DFT results

* Sc2Pt4ZnSi3 in P-4m2, neutral Zn-on-Si antisite (8-fold site), 30-atom cell: r2SCAN mean outward relaxation of the nearest neighbours around the defect 0.043 Å, maximum change in position of a host atom 0.115 Å